Relaxed structures from a DFT study of these cases:
- Al on Zn's site with added H near the interface of amorphous Al2O3 on ZnO(11-20)
- Al on Zn's site near the interface of amorphous Al2O3 on ZnO(11-20)

They can include metastable forms and reference structures, such as a clean host or a free molecule. Learned potentials proposed many of the starting structures, and made any amorphous part.

A periodic cell (Al50HO139Zn64, net moment 1 μB), relaxed in r2SCAN:
254
Lattice="11.2082 0 0 0 10.4233 0 0 0 24.4161" pbc="T T T"
Zn 7.519 2.714 0.231
O 3.929 7.182 0.509
O 9.667 1.756 0.583
O 7.533 4.642 0.64
Zn 3.797 5.185 0.594
O 7.55 10.08 0.577
Zn 9.546 10.223 0.586
O 1.845 4.635 0.749
O 3.772 2.104 0.84
Zn 1.852 2.635 0.791
O 9.458 7.303 0.841
Zn 1.975 7.934 0.761
Zn 7.626 7.966 0.809
O 1.98 9.835 0.793
Zn 3.725 0.094 0.924
Zn 9.289 5.277 0.933
O 6.721 2.138 2.176
Zn 6.614 5.234 2.164
Zn 4.812 7.84 2.245
Zn 6.717 0.18 2.278
Zn 10.328 2.539 2.256
O 4.71 4.685 2.272
O 4.872 9.826 2.323
O 10.366 9.797 2.34
Zn 1.02 10.417 2.345
O 1.019 1.981 2.381
Zn 4.869 2.713 2.386
O 10.36 4.539 2.372
Zn 0.981 5.254 2.442
O 1.116 7.202 2.426
O 6.673 7.224 2.356
Zn 10.473 7.844 2.428
Zn 3.89 0.022 3.936
O 3.898 2.003 3.935
O 9.464 2.002 3.94
Zn 7.6 2.634 3.86
O 7.554 4.628 3.919
Zn 3.742 5.252 3.884
O 3.907 7.223 3.903
Zn 7.65 7.905 3.923
O 7.608 9.865 3.879
Zn 9.49 0.025 3.968
Zn 2.006 2.569 3.98
O 1.947 4.55 3.979
Zn 9.449 5.201 4.007
O 9.476 7.176 3.996
Zn 2.029 7.862 4.024
O 2.022 9.828 3.973
Zn 6.298 5.502 5.038
O 6.719 1.994 5.531
O 4.722 4.579 5.508
Zn 6.706 10.417 5.539
O 1.096 1.957 5.609
Zn 4.839 2.588 5.564
Zn 10.435 2.567 5.56
O 10.412 4.551 5.595
Zn 1.08 5.183 5.627
O 1.102 7.161 5.621
O 6.67 7.282 5.554
Zn 10.442 7.792 5.597
Zn 4.762 7.894 5.565
O 4.826 9.84 5.552
O 10.431 9.766 5.566
Zn 1.09 10.404 5.605
H 7.611 4.548 6.32
O 7.655 9.759 7.145
O 9.576 1.882 7.206
O 3.92 1.96 7.177
Zn 7.692 2.344 7.188
Zn 2.041 2.56 7.23
O 2.022 4.54 7.227
Zn 3.875 5.183 7.194
O 9.517 7.132 7.221
O 3.91 7.156 7.174
Zn 7.654 7.779 7.202
O 2.035 9.749 7.204
Zn 9.549 10.322 7.24
Zn 3.891 10.407 7.19
O 7.803 4.408 7.259
Zn 9.697 5.185 7.296
Zn 2.03 7.774 7.252
O 6.745 1.868 8.813
Zn 4.889 2.538 8.783
Zn 10.501 2.479 8.837
O 4.852 4.523 8.78
Zn 6.688 5.162 8.79
O 6.737 7.117 8.831
Zn 10.482 7.737 8.841
Zn 4.856 7.759 8.795
O 4.856 9.727 8.763
Zn 6.733 10.303 8.812
Zn 1.119 10.357 8.841
O 1.174 1.911 8.88
O 10.505 4.46 8.892
Zn 1.156 5.116 8.901
O 1.138 7.098 8.883
O 10.467 9.705 8.867
O 7.682 4.462 10.301
O 4.001 1.913 10.404
Zn 7.743 2.478 10.385
Zn 3.935 5.113 10.431
O 9.563 7.035 10.427
O 3.968 7.091 10.42
O 7.708 9.644 10.366
O 2.055 9.687 10.415
Zn 3.903 10.354 10.368
O 9.597 1.799 10.457
Zn 2.13 2.515 10.504
O 2.072 4.506 10.513
Zn 9.559 5.045 10.525
Zn 2.097 7.724 10.479
Zn 7.701 7.682 10.466
Zn 9.582 10.226 10.572
O 4.936 9.71 11.914
O 6.809 1.801 12.04
Zn 10.654 2.338 12.023
Zn 6.827 5.058 11.992
Zn 4.907 2.463 12.07
O 10.544 4.316 12.097
O 4.927 4.486 12.07
Zn 10.476 7.581 12.085
Zn 4.885 7.722 12.054
Zn 6.825 10.195 12.068
O 1.326 1.76 12.16
Zn 1.172 5.067 12.237
O 6.737 7.038 12.228
O 1.232 7.127 12.249
O 10.537 9.564 12.218
Zn 1.208 10.212 12.158
O 8.028 4.101 13.12
O 9.227 6.479 13.2
O 8.087 9.229 13.178
O 2.681 9.384 13.215
O 9.318 1.509 13.424
O 3.754 1.586 13.386
Al 7.771 2.419 13.426
O 2.493 4.148 13.387
O 3.774 6.755 13.403
Al 4.17 10.298 13.502
Al 4.032 4.998 13.572
Al 7.857 7.532 13.576
Al 2.308 7.732 13.591
Al 9.672 4.798 13.659
Al 2.199 2.378 13.767
Al 9.6 9.915 13.91
O 0.583 2.856 14.373
O 0.216 5.522 14.366
O 5.555 9.953 14.451
O 11.107 0.241 14.616
O 6.797 1.987 14.819
O 9.944 8.313 14.842
Al 10.404 1.928 14.854
O 4.928 4.211 14.854
O 9.522 3.689 15.095
O 1.376 8.099 15.101
Al 11.155 7.052 15.164
Al 1.28 4.325 15.323
O 7.513 7.308 15.327
Al 6.796 0.254 15.381
O 8.557 10.368 15.514
O 2.436 0.356 15.724
O 2.728 5.535 15.722
Al 0.999 9.84 15.718
O 2.527 2.973 15.78
Al 6.171 3.213 15.948
Al 3.789 4.147 16.257
O 6.875 4.851 16.255
O 4.965 7.708 16.323
Al 8.968 7.778 16.275
Al 6.292 6.516 16.426
O 10.138 1.8 16.617
O 10.297 6.634 16.648
Al 9.963 3.555 16.803
Al 3.171 1.502 16.858
O 4.666 2.681 16.935
O 0.363 4.341 16.905
Al 3.43 6.74 16.979
O 6.334 0.073 17.065
Al 9.447 0.167 17.09
O 11.094 9.72 17.213
O 7.291 2.747 17.355
O 4.554 5.375 17.464
Al 5.022 9.126 17.616
O 1.719 6.818 17.739
O 8.702 8.786 17.676
O 3.939 0.071 17.861
Al 7.425 4.577 17.921
Al 0.174 5.906 17.997
O 7.195 6.58 18.001
Al 7.02 1.262 18.227
O 9.194 4.438 18.162
O 2.144 1.608 18.428
O 3.872 7.896 18.406
O 8.668 0.728 18.624
O 2.769 4.165 18.859
Al 7.578 8.087 18.87
Al 11.101 9.032 18.867
Al 4.497 4.496 19.032
Al 1.315 3.058 19.093
O 10.676 7.311 19.133
O 6.134 9.102 19.14
Al 2.825 0.153 19.197
O 6.255 4.174 19.233
Al 2.357 7.666 19.151
O 1.628 9.257 19.314
O 10.856 2.396 19.365
O 0.388 4.763 19.433
Al 9.961 3.956 19.76
O 6.276 1.48 19.913
Al 9.674 1.266 20.083
O 10.38 9.953 20.198
O 8.633 2.78 20.312
Al 5.715 10.261 20.437
Al 6.959 3.137 20.52
O 2.176 6.659 20.495
O 8.142 7.735 20.497
Al 9.786 6.964 20.648
Al 2.3 4.819 20.658
O 3.91 10.314 20.658
O 4.174 4.743 20.776
O 1.765 3.044 20.866
O 9.457 5.237 20.917
O 6.858 4.389 21.806
O 11.02 7.637 21.773
O 6.634 9.661 21.828
O 1.372 0.176 22.031
O 10.132 1.184 21.972
Al 10.871 9.938 21.96
Al 5.267 5.095 22.096
O 5.444 6.856 22.137
Al 1.592 7.101 22.148
Al 7.091 7.795 22.109
Al 1.637 1.983 22.203
Al 3.127 10.125 22.336
O 1.812 5.277 22.36
Al 8.622 4.95 22.514
O 2.918 8.285 22.537
O 3.288 1.59 22.722
O 8.463 6.803 22.787
O 8.767 3.3 23.098
Al 10.108 2.279 23.366
Al 4.566 7.936 23.401
O 10.157 9.232 23.443
O 0.661 2.796 23.491
O 4.608 4.188 23.497
O 6.112 1.589 23.616
O 10.28 5.326 23.597
Al 10.214 7.371 23.552
O 4.506 9.823 23.567
Al 6.348 10.178 23.593
Al 4.543 2.412 23.664
Al 0.822 5.073 23.762
O 6.378 8.262 23.804
O 0.861 6.989 23.917

A periodic cell (Al50HO139Zn64, charge -1), relaxed in r2SCAN:
254
Lattice="11.2082 0 0 0 10.4233 0 0 0 24.4161" pbc="T T T"
Zn 7.509 2.725 0.201
O 3.928 7.183 0.493
O 9.662 1.762 0.579
Zn 3.806 5.188 0.607
O 7.551 10.092 0.562
Zn 9.546 10.228 0.59
O 1.849 4.643 0.745
O 7.541 4.619 0.704
O 3.776 2.104 0.823
Zn 1.861 2.646 0.781
O 9.46 7.308 0.837
Zn 1.984 7.936 0.777
Zn 7.629 7.98 0.811
O 1.975 9.842 0.76
Zn 3.718 0.098 0.933
Zn 9.292 5.282 0.954
O 6.689 2.088 2.14
Zn 10.375 2.533 2.242
Zn 6.605 5.26 2.232
Zn 4.806 7.832 2.248
Zn 6.711 0.129 2.285
O 4.713 4.675 2.267
O 6.67 7.239 2.331
O 4.864 9.818 2.316
O 10.378 9.795 2.325
Zn 1.037 10.403 2.343
O 1.04 1.971 2.366
Zn 4.853 2.716 2.382
O 10.393 4.528 2.368
O 1.122 7.199 2.42
Zn 10.479 7.84 2.434
Zn 1.023 5.248 2.476
Zn 7.762 2.754 3.557
O 3.885 1.963 3.908
O 9.466 1.969 3.929
O 7.575 4.625 3.906
Zn 3.85 5.268 3.937
O 3.901 7.231 3.889
O 7.624 9.797 3.856
Zn 1.996 2.575 3.975
O 2.018 4.553 3.995
Zn 9.48 5.199 4.018
O 9.492 7.167 3.993
Zn 2.032 7.847 4.036
Zn 7.625 7.791 3.954
O 2.021 9.817 3.968
Zn 3.902 10.396 3.964
Zn 9.496 10.404 3.968
Zn 4.652 2.694 5.518
O 4.808 4.619 5.546
Zn 6.741 10.2 5.521
O 1.104 1.947 5.605
Zn 10.446 2.566 5.559
O 10.435 4.538 5.593
Zn 1.099 5.171 5.636
Zn 6.692 5.204 5.563
O 1.105 7.15 5.624
O 6.705 7.185 5.588
Zn 4.817 7.766 5.561
Zn 10.444 7.785 5.61
O 4.835 9.748 5.558
O 10.427 9.764 5.575
Zn 1.089 10.392 5.603
O 6.506 1.813 5.906
H 6.016 1.52 6.7
O 3.927 1.929 7.185
O 9.577 1.897 7.204
Zn 2.037 2.545 7.239
O 2.041 4.523 7.239
O 7.661 4.565 7.153
Zn 3.893 5.184 7.217
Zn 9.554 5.164 7.243
O 9.529 7.132 7.228
O 3.909 7.153 7.198
Zn 7.656 7.735 7.232
O 2.028 9.741 7.207
O 7.665 9.715 7.172
Zn 9.533 10.336 7.243
Zn 3.89 10.356 7.178
Zn 7.802 2.638 7.282
Zn 2.031 7.762 7.252
O 6.753 1.895 8.796
Zn 10.506 2.499 8.838
Zn 4.88 2.557 8.805
O 4.846 4.529 8.82
Zn 6.712 5.155 8.777
Zn 10.478 7.734 8.835
Zn 4.859 7.766 8.808
O 4.868 9.742 8.776
Zn 6.752 10.324 8.811
Zn 1.112 10.353 8.838
O 1.169 1.91 8.89
O 10.465 4.476 8.852
Zn 1.123 5.117 8.881
O 1.135 7.099 8.892
O 6.726 7.124 8.875
O 10.462 9.709 8.872
O 7.674 4.467 10.332
O 3.993 1.921 10.421
Zn 7.731 2.488 10.389
Zn 3.915 5.134 10.438
O 9.561 7.047 10.441
O 3.96 7.111 10.443
O 2.05 9.698 10.424
O 7.707 9.663 10.382
Zn 3.902 10.36 10.368
O 9.59 1.812 10.459
Zn 2.125 2.534 10.495
O 2.046 4.523 10.518
Zn 9.551 5.055 10.499
Zn 2.089 7.733 10.475
Zn 7.699 7.697 10.474
Zn 9.584 10.24 10.564
O 4.929 9.731 11.935
Zn 10.643 2.359 12.012
Zn 6.811 5.076 11.995
O 6.799 1.819 12.054
Zn 4.899 2.486 12.075
O 10.526 4.334 12.103
O 4.908 4.505 12.092
Zn 10.473 7.599 12.082
Zn 4.883 7.738 12.063
Zn 1.198 10.228 12.149
Zn 6.82 10.214 12.064
O 1.316 1.78 12.162
Zn 1.158 5.088 12.233
O 10.525 9.583 12.234
O 1.225 7.147 12.264
O 6.73 7.054 12.257
O 8.005 4.128 13.15
O 9.23 6.507 13.23
O 8.067 9.257 13.207
O 2.666 9.413 13.233
O 9.31 1.531 13.434
O 3.745 1.609 13.401
Al 7.762 2.441 13.433
O 2.476 4.174 13.412
O 3.768 6.78 13.426
Al 4.159 10.32 13.512
Al 4.021 5.021 13.59
Al 7.851 7.553 13.59
Al 2.302 7.756 13.596
Al 2.183 2.397 13.745
Al 9.658 4.817 13.66
Al 9.593 9.939 13.912
O 0.584 2.867 14.387
O 0.213 5.533 14.371
O 5.524 9.974 14.488
O 11.099 0.262 14.627
O 6.791 2.002 14.829
Al 10.399 1.948 14.859
O 4.92 4.227 14.871
O 9.942 8.345 14.856
O 9.522 3.707 15.1
O 1.366 8.112 15.109
Al 11.142 7.067 15.153
Al 1.286 4.341 15.318
O 7.513 7.331 15.345
Al 6.79 0.269 15.386
O 8.552 10.391 15.529
O 2.731 5.553 15.732
Al 0.991 9.853 15.721
O 2.428 0.361 15.753
O 2.521 2.992 15.811
Al 6.165 3.232 15.953
Al 3.784 4.163 16.275
O 6.873 4.867 16.263
O 4.968 7.722 16.334
Al 8.971 7.805 16.282
Al 6.295 6.533 16.436
O 10.138 1.823 16.626
O 10.295 6.653 16.648
Al 9.966 3.578 16.803
Al 3.164 1.521 16.868
O 0.363 4.363 16.905
O 4.666 2.701 16.955
Al 3.431 6.758 16.984
O 6.335 0.089 17.075
Al 9.447 0.192 17.096
O 11.087 9.739 17.22
O 7.288 2.764 17.361
O 4.552 5.394 17.479
Al 5.021 9.146 17.617
O 1.719 6.832 17.744
O 8.701 8.8 17.689
O 3.944 0.093 17.873
Al 7.423 4.589 17.927
Al 0.175 5.921 17.993
O 7.191 6.59 18.015
Al 7.018 1.279 18.232
O 9.193 4.453 18.164
O 2.139 1.619 18.441
O 3.866 7.92 18.408
O 8.665 0.746 18.63
O 2.768 4.176 18.864
Al 7.575 8.099 18.875
Al 11.096 9.044 18.868
Al 4.497 4.503 19.037
Al 1.313 3.071 19.098
O 10.676 7.322 19.133
O 6.13 9.112 19.143
Al 2.823 0.164 19.202
O 6.255 4.185 19.241
Al 2.354 7.68 19.155
O 1.623 9.269 19.316
O 10.854 2.407 19.373
O 0.387 4.774 19.43
Al 9.961 3.969 19.76
O 6.275 1.493 19.918
Al 9.671 1.278 20.089
O 10.376 9.963 20.197
O 8.631 2.795 20.312
Al 5.712 10.273 20.438
Al 6.958 3.149 20.529
O 2.178 6.668 20.496
O 8.144 7.748 20.499
Al 9.787 6.978 20.649
Al 2.3 4.83 20.665
O 3.909 10.322 20.659
O 4.173 4.752 20.78
O 1.762 3.059 20.869
O 9.461 5.251 20.914
O 6.862 4.404 21.81
O 11.023 7.652 21.769
O 6.638 9.671 21.822
O 1.369 0.185 22.022
O 10.123 1.191 21.969
Al 10.867 9.946 21.959
Al 5.268 5.106 22.098
O 5.445 6.866 22.127
Al 1.593 7.115 22.149
Al 7.092 7.805 22.11
Al 1.636 1.99 22.202
Al 3.125 10.134 22.341
O 1.804 5.29 22.361
Al 8.637 4.966 22.516
O 2.92 8.296 22.526
O 3.289 1.598 22.708
O 8.466 6.812 22.783
O 8.773 3.314 23.09
Al 10.109 2.285 23.367
Al 4.567 7.946 23.397
O 10.15 9.241 23.436
O 0.66 2.787 23.488
O 4.609 4.194 23.49
O 6.115 1.601 23.582
O 10.281 5.338 23.598
Al 10.214 7.383 23.557
O 4.508 9.833 23.561
Al 6.349 10.187 23.586
Al 4.543 2.418 23.653
Al 0.824 5.106 23.775
O 6.38 8.27 23.794
O 0.862 7.009 23.913

A periodic cell (Al50HO139Zn64, charge -1), relaxed in r2SCAN:
254
Lattice="11.2082 0 0 0 10.4233 0 0 0 24.4161" pbc="T T T"
Zn 7.516 2.729 0.253
O 3.926 7.187 0.498
O 9.668 1.764 0.58
Zn 3.811 5.19 0.612
O 7.549 10.09 0.567
Zn 9.542 10.231 0.59
O 1.851 4.644 0.744
O 7.527 4.656 0.66
O 3.775 2.107 0.836
Zn 1.86 2.651 0.802
O 9.457 7.314 0.834
Zn 1.978 7.939 0.771
Zn 7.62 7.976 0.818
O 1.973 9.846 0.768
Zn 3.719 0.099 0.935
Zn 9.282 5.289 0.945
O 6.722 2.125 2.155
Zn 6.626 5.229 2.233
Zn 6.717 0.167 2.285
Zn 10.334 2.541 2.26
O 4.717 4.675 2.272
O 6.671 7.224 2.341
Zn 4.812 7.829 2.253
O 4.871 9.819 2.313
O 10.368 9.801 2.331
Zn 1.023 10.418 2.341
O 1.023 1.982 2.376
Zn 4.873 2.709 2.394
O 10.383 4.542 2.357
O 1.113 7.207 2.419
Zn 10.47 7.849 2.432
Zn 1.008 5.257 2.457
Zn 7.597 2.632 3.843
O 3.894 1.98 3.925
O 9.462 1.992 3.93
O 7.568 4.618 3.93
Zn 3.811 5.243 3.923
O 3.896 7.217 3.89
Zn 7.621 7.848 3.943
O 7.607 9.823 3.867
Zn 3.892 10.421 3.942
Zn 9.477 0.013 3.964
Zn 2.012 2.572 3.98
O 1.978 4.553 3.985
Zn 9.457 5.202 3.984
O 9.476 7.173 3.99
Zn 2.029 7.85 4.029
O 2.018 9.819 3.962
Zn 6.499 5.317 5.402
O 6.7 1.958 5.495
O 4.746 4.554 5.531
Zn 4.79 7.829 5.548
O 4.827 9.791 5.545
Zn 6.699 10.388 5.52
O 1.089 1.954 5.601
Zn 4.825 2.57 5.559
Zn 10.43 2.554 5.556
O 10.378 4.549 5.612
Zn 1.071 5.169 5.619
O 1.091 7.148 5.617
O 6.681 7.228 5.576
Zn 10.44 7.803 5.588
O 10.427 9.776 5.564
Zn 1.092 10.399 5.597
H 8.243 4.263 6.123
O 7.754 4.453 6.951
O 7.651 9.77 7.143
O 3.908 1.93 7.174
O 9.531 1.906 7.199
Zn 7.631 2.343 7.164
Zn 2.036 2.549 7.223
O 2.011 4.528 7.228
Zn 3.866 5.168 7.184
O 3.905 7.141 7.173
O 9.524 7.171 7.232
Zn 2.029 7.762 7.241
Zn 7.652 7.795 7.19
O 2.031 9.739 7.2
Zn 9.542 10.339 7.233
Zn 3.896 10.375 7.175
Zn 9.723 5.252 7.33
O 6.733 1.879 8.811
Zn 4.868 2.526 8.771
Zn 10.483 2.478 8.818
O 4.868 4.513 8.772
Zn 6.686 5.169 8.806
O 6.746 7.107 8.825
Zn 4.856 7.75 8.781
Zn 10.492 7.766 8.849
O 4.856 9.719 8.769
Zn 6.729 10.307 8.803
Zn 1.124 10.359 8.831
O 1.158 1.914 8.879
O 10.498 4.461 8.896
Zn 1.158 5.117 8.897
O 1.137 7.098 8.888
O 10.465 9.728 8.869
O 7.692 4.462 10.285
O 3.993 1.913 10.408
Zn 7.74 2.475 10.373
Zn 3.938 5.114 10.416
O 9.567 7.046 10.436
O 3.975 7.092 10.425
O 2.051 9.691 10.421
O 7.706 9.652 10.367
Zn 3.903 10.352 10.362
O 9.593 1.809 10.46
Zn 2.122 2.518 10.487
O 2.074 4.51 10.519
Zn 9.568 5.058 10.525
Zn 2.103 7.727 10.471
Zn 7.704 7.691 10.453
Zn 9.582 10.238 10.567
O 4.933 9.721 11.927
O 6.806 1.812 12.042
Zn 10.651 2.351 12.011
Zn 6.828 5.066 11.977
Zn 4.888 7.728 12.049
Zn 4.903 2.47 12.06
O 10.545 4.328 12.107
O 4.927 4.494 12.074
Zn 10.481 7.595 12.083
Zn 1.203 10.221 12.149
Zn 6.824 10.205 12.056
O 1.321 1.773 12.162
Zn 1.175 5.083 12.229
O 6.739 7.043 12.238
O 10.529 9.578 12.231
O 1.234 7.139 12.26
O 8.025 4.116 13.121
O 9.233 6.497 13.22
O 8.073 9.247 13.196
O 2.672 9.404 13.231
O 9.315 1.524 13.431
O 3.75 1.602 13.395
Al 7.768 2.433 13.423
O 2.489 4.166 13.402
O 3.776 6.77 13.415
Al 4.165 10.313 13.505
Al 4.035 5.01 13.57
Al 7.855 7.544 13.58
Al 2.309 7.747 13.596
Al 2.19 2.394 13.747
Al 9.672 4.812 13.662
Al 9.595 9.932 13.911
O 0.587 2.865 14.384
O 0.215 5.53 14.375
O 5.534 9.971 14.478
O 11.101 0.256 14.627
O 6.796 2.002 14.821
Al 10.403 1.942 14.857
O 4.924 4.227 14.863
O 9.943 8.335 14.852
O 9.52 3.703 15.098
O 1.371 8.109 15.108
Al 11.147 7.064 15.16
Al 1.283 4.337 15.326
O 7.512 7.323 15.335
Al 6.791 0.269 15.384
O 8.552 10.385 15.523
O 2.726 5.551 15.735
Al 0.993 9.849 15.723
O 2.428 0.361 15.751
O 2.524 2.99 15.804
Al 6.168 3.228 15.949
Al 3.787 4.163 16.266
O 6.872 4.864 16.259
O 4.965 7.722 16.331
Al 8.967 7.797 16.278
Al 6.291 6.53 16.431
O 10.136 1.817 16.623
O 10.294 6.649 16.65
Al 9.962 3.571 16.805
Al 3.165 1.519 16.867
O 4.668 2.698 16.945
O 0.36 4.357 16.909
Al 3.427 6.755 16.985
O 6.333 0.09 17.071
Al 9.444 0.184 17.094
O 11.087 9.733 17.221
O 7.29 2.76 17.357
O 4.553 5.393 17.474
Al 5.019 9.145 17.617
O 1.715 6.833 17.747
O 8.695 8.798 17.681
O 3.942 0.092 17.874
Al 7.422 4.588 17.925
Al 0.17 5.92 17.999
O 7.189 6.59 18.009
Al 7.018 1.277 18.231
O 9.191 4.451 18.164
O 2.139 1.621 18.438
O 3.864 7.916 18.407
O 8.665 0.742 18.628
O 2.767 4.179 18.863
Al 7.572 8.099 18.873
Al 11.096 9.042 18.873
Al 4.496 4.507 19.037
Al 1.311 3.073 19.098
O 10.668 7.321 19.137
O 6.128 9.114 19.141
Al 2.821 0.167 19.205
O 6.253 4.183 19.237
Al 2.353 7.68 19.158
O 1.623 9.27 19.317
O 10.852 2.409 19.37
O 0.384 4.775 19.434
Al 9.957 3.969 19.762
O 6.273 1.493 19.916
Al 9.671 1.279 20.089
O 10.376 9.966 20.201
O 8.628 2.793 20.31
Al 5.71 10.274 20.44
Al 6.956 3.149 20.53
O 2.177 6.669 20.498
O 8.137 7.749 20.496
Al 2.3 4.831 20.665
Al 9.779 6.975 20.658
O 3.906 10.326 20.662
O 4.173 4.754 20.779
O 1.763 3.058 20.867
O 9.453 5.247 20.918
O 6.857 4.406 21.807
O 11.021 7.647 21.771
O 6.635 9.673 21.825
O 1.368 0.193 22.028
O 10.127 1.199 21.97
Al 10.868 9.954 21.963
Al 5.265 5.106 22.102
O 5.441 6.868 22.131
Al 7.088 7.808 22.113
Al 1.635 1.999 22.209
Al 1.589 7.112 22.154
Al 3.122 10.138 22.346
O 1.805 5.287 22.36
Al 8.626 4.963 22.525
O 2.915 8.298 22.531
O 3.287 1.603 22.718
O 8.467 6.817 22.777
O 8.759 3.31 23.097
Al 10.103 2.293 23.37
Al 4.564 7.948 23.401
O 10.154 9.244 23.438
O 0.655 2.814 23.487
O 4.604 4.195 23.493
O 6.112 1.601 23.598
O 10.276 5.336 23.595
Al 10.215 7.383 23.557
O 4.505 9.834 23.563
Al 6.347 10.191 23.592
Al 4.544 2.42 23.665
Al 0.819 5.081 23.767
O 6.377 8.271 23.797
O 0.86 7 23.915
